Simulation summary

monoclinic Pb2Cd2SSe3 (space group Pm), +3.6% shear strain between [001] and [010]
functional: DFT (r2SCAN)
strain energy Es: 2.254 meV/atom
tangential stress: 0.787 GPa

rhombohedral Pb2CdSnSe4 (space group R3m), -1.6% uniaxial strain along [0001]
functional: DFT (r2SCAN)
strain energy Es: 1.143 meV/atom
stress along the uniaxial loading direction (positive for tension): -0.819 GPa

cubic Co3Si (space group Pm-3m), -0.75% biaxial strain in the (111) plane
functional: SevenNet-l3i5 (machine-learned potential)
strain energy Es: 1.446 meV/atom
mean biaxial stress (tension positive): -2.973 GPa

4H-ZnS (space group P63mc), +1.6% uniaxial strain along [0001]
functional: DFT (PBEsol)
strain energy Es: 1.747 meV/atom
stress along the uniaxial loading direction (positive for tension): 1.960 GPa

monoclinic InGa2Al3As4Sb2 (space group Cm), +1.5% uniaxial strain along [100]
functional: PET-OMAD-S (machine-learned potential)
strain energy Es: 1.418 meV/atom
stress along the uniaxial loading direction (positive for tension): 1.171 GPa

BaSr3SbBr5 (space group Imm2), -0.8% biaxial strain in the (010) plane
functional: PET-OMat-S (machine-learned potential)
strain energy Es: 0.743 meV/atom
mean biaxial stress (tension positive): -0.385 GPa

wurtzite GaAs (space group P6_3mc), -3% biaxial strain in the (11-20) plane
functional: GFN1-xTB (tight binding)
strain energy Es: 14.83 meV/atom
mean biaxial stress (tension positive): -3.298 GPa

dhcp Pd, -0.8% uniaxial strain along [11-20]
functional: MACE-MPA-0 (machine-learned potential)
strain energy Es: 0.408 meV/atom
stress along the uniaxial loading direction (positive for tension): -1.072 GPa

corundum-type In2O3, +0.75% biaxial strain in the (11-20) plane
functional: DFT (r2SCAN)
strain energy Es: 1.118 meV/atom
mean biaxial stress (tension positive): 1.853 GPa

hexagonal-diamond Ge (space group P63/mmc), +1.2% biaxial strain in the (11-20) plane
functional: AM05
strain energy Es: 3.183 meV/atom
mean biaxial stress (tension positive): 1.819 GPa

rhombohedral Ge4SnSSe4 (space group R3m), +2.25% uniaxial strain along [1-100], other dimensions held
functional: DFT (r2SCAN)
strain energy Es: 3.343 meV/atom
stress along the uniaxial loading direction (positive for tension): 1.909 GPa

orthorhombic SiSSe (space group Ima2), -1% biaxial strain in the (010) plane
functional: PET-OMAD-S+D3(BJ) (machine-learned potential)
remark: doubtful: it relaxed to a cell whose proportions differ from the given one's by over 8%
strain energy Es: 0.692 meV/atom
mean biaxial stress (tension positive): -0.491 GPa

InSbSeTe2 (space group C2/m), +1% uniaxial strain along [010]
functional: BEEF-vdW
strain energy Es: 0.445 meV/atom
stress along the uniaxial loading direction (positive for tension): 0.437 GPa

pseudocubic Si3P4 (space group P-43m), +1.5% biaxial strain in the (110) plane
functional: DFT (r2SCAN)
strain energy Es: 4.902 meV/atom
mean biaxial stress (tension positive): 2.788 GPa

B1 MgO, +3.6% biaxial strain in the (110) plane, other dimensions held
functional: BEEF-vdW
strain energy Es: 26.91 meV/atom
mean biaxial stress (tension positive): 11.85 GPa

rhombohedral MgHg6Te7 (space group R3m), -0.8% uniaxial strain along [0001]
functional: DFT (PBEsol)
strain energy Es: 0.327 meV/atom
stress along the uniaxial loading direction (positive for tension): -0.389 GPa

NiAs-type BaO (space group P63/mmc), +1.2% uniaxial strain along [1-100]
functional: PET-OMat-S (machine-learned potential)
strain energy Es: 0.561 meV/atom
stress along the uniaxial loading direction (positive for tension): 0.740 GPa

rhombohedral Al2NP (space group R3m), -4.5% biaxial strain in the (0001) plane, other dimensions held
functional: rSCAN
strain energy Es: 57.09 meV/atom
mean biaxial stress (tension positive): -14.22 GPa

trigonal MgLaCuP2 (space group P3m1), -2.4% biaxial strain in the (11-20) plane, other dimensions held
functional: DFT (r2SCAN)
strain energy Es: 15.37 meV/atom
mean biaxial stress (tension positive): -5.251 GPa

tetragonal Ni2CuGa (space group P4/mmm), +4.5% shear strain between [110] and [001]
functional: PET-OMat-S (machine-learned potential)
strain energy Es: 7.801 meV/atom
tangential stress: 4.759 GPa

LiSn2I5 (space group C2), +2% uniaxial strain along [100]
functional: AM05
strain energy Es: 0.562 meV/atom
stress along the uniaxial loading direction (positive for tension): 0.232 GPa

tetragonal AgCuMgSnTe4 (space group I-4), +2% uniaxial strain along [001]
functional: MACE-MPA-0 (machine-learned potential)
strain energy Es: 0.883 meV/atom
stress along the uniaxial loading direction (positive for tension): 0.446 GPa

monoclinic Cs2OsO2F4 (space group C2/m), +1.2% uniaxial strain along [001]
functional: DFT (PBEsol)
strain energy Es: 0.171 meV/atom
stress along the uniaxial loading direction (positive for tension): 0.239 GPa

fluorite-type PtSn2 (space group Fm-3m), -1% biaxial strain in the (111) plane
functional: PET-OMAD-S (machine-learned potential)
strain energy Es: 0.877 meV/atom
mean biaxial stress (tension positive): -0.606 GPa

orthorhombic LaScO3, +1.2% uniaxial strain along [010]
functional: DFT (PBEsol)
strain energy Es: 1.147 meV/atom
stress along the uniaxial loading direction (positive for tension): 2.315 GPa

trigonal HgZn3STe3 (space group P3m1), +1.6% biaxial strain in the (10-10) plane
functional: Stillinger-Weber (force field)
strain energy Es: 3.751 meV/atom
mean biaxial stress (tension positive): 1.363 GPa

triclinic Ti2Sn2Te3SSe4 (space group P1), +1.2% shear strain between [010] and [001]
functional: DFT (r2SCAN)
strain energy Es: 0.155 meV/atom
tangential stress: 0.126 GPa

cubic perovskite SrFeO3, -1.5% biaxial strain in the (110) plane
functional: SevenNet-0 (machine-learned potential)
strain energy Es: 3.415 meV/atom
mean biaxial stress (tension positive): -3.136 GPa

WRu3Si4 (space group R3), +0.75% shear strain between [11-20] and [1-100]
functional: PET-MAD-S 1.6 (machine-learned potential)
strain energy Es: 0.255 meV/atom
tangential stress: 0.784 GPa

orthorhombic InSb (space group Cmcm), +3.6% biaxial strain in the (010) plane
functional: SevenNet-0 (machine-learned potential)
remark: doubtful
strain energy Es: 14.48 meV/atom
mean biaxial stress (tension positive): 1.972 GPa

MgGeN2 (space group I-42d), -3.6% biaxial strain in the (110) plane, other dimensions held
functional: PET-OMat-S (machine-learned potential)
strain energy Es: 34.95 meV/atom
mean biaxial stress (tension positive): -13.74 GPa

Ta2Nb2CN (space group P3m1), -1% biaxial strain in the (11-20) plane
functional: PET-OMat-S (machine-learned potential)
strain energy Es: 4.003 meV/atom
mean biaxial stress (tension positive): -4.629 GPa